Computed values

Task: estimate the HSE06 result for boron incorporated on the hafnium sublattice in m-hafnium oxide (charge 0, spin 1/2, about C1 symmetry, nucleus: O with 3 Hf at 2.11 to 2.23 Å and 1 O at 2.19 Å, with the most spin).
Answer: ¹⁷O A_iso -38.5 MHz, b(¹⁷O) in A∥ = a + 2b -104 MHz, ¹⁷O quadrupole coupling constant -10.8 MHz, quadrupole asymmetry parameter 0.09, integrated spin magnetization in the atom's Voronoi volume 0.663 electrons and s contribution to the site's PAW-sphere spin magnetisation 0.010 electrons

Task: estimate the r2SCAN result for a Zn atom (bonded to 4 O; 2.45 Å from the defect) at interstitial H (charge -1; as H on metal; nearest metals In at 1.8 Å, Zn at 2.0 Å, Zn at 2.4 Å, Zn at 2.5 Å and In at 3.2 Å) in low-density amorphous InGaZnO₄ (5.24 g/cm³) (remark: such values missed their lab check; a learned potential made the glass; usually not the lowest form at this charge).
Answer: zinc-67 quadrupolar coupling C_Q 21.9 MHz and η (EFG) 0.83